GGA-PBEsol run on YPtAl [P-62m, no. 189] finished: formation energy from the elements = -1.12 eV/atom
GGA-PBE run on GeSiO4 [P21] finished: formation energy from the elements = -2.12 eV/atom
GGA-PBEsol run on Co3Si2 [P-6m2, no. 187] finished: formation energy from the elements = -0.42 eV/atom
GGA-PBE run on NiAs2 [C2/c] finished: formation energy from the elements = -0.13 eV/atom
r²SCAN run on lead(II) oxide, atomically thin sheet (remark: doubtful: it includes the strain energy of another functional's geometry) finished: formation energy from the elements = -1.21 eV/atom
LDA run on PbSrZr2O6 [Cmmm, no. 65] finished: formation energy from the elements = -3.26 eV/atom
r2SCAN+rVV10 run on lambda-Fe2W (remark: doubtful: it includes the strain energy of another functional's geometry) finished: formation energy from the elements = 0.21 eV/atom
PBE+rVV10L run on Mo2ZrVSe8 [P-3m1, no. 164] (remark: doubtful: it includes the strain energy of another functional's geometry) finished: formation energy from the elements = -0.66 eV/atom
r²SCAN run on GeSiC2 [P63mc, no. 186] (remark: doubtful: it includes the strain energy of another functional's geometry) finished: formation energy from the elements = 0.01 eV/atom
WC run on In6P5As [Cm, no. 8] (remark: doubtful: it includes the strain energy of another functional's geometry) finished: formation energy from the elements = -0.08 eV/atom
PET-OMat-S (machine-learned potential) run on Cr2Fe2Ni [Fmm2, no. 42] finished: formation energy from the elements = 0.04 eV/atom
r2SCAN+D3(BJ)-ATM run on Ga7P6As [Cm, no. 8] finished: formation energy from the elements = -0.51 eV/atom